Formula; System; Functional; Remark; Harmonic wavenumber of the band's lowest mode [cm-1]; Harmonic wavenumber of the band's highest mode [cm-1]
hydroxylated α-cristobalite SiO2(101) (single silanols, 4.9 OH/nm²); "band of the skeletal bend at CH bonded to two C and Hf (the lower in wavenumber of 2 such; 4 modes per cell) at the reacting site after the step O-H* + HfCp2Me2 → O-Hf(C5H5)2Me* + CH4, 1.6 nm² surface cell"; r²SCAN+rVV10; "such values missed their lab check in r2SCAN+rVV10; the product may have lower forms"; 624; 631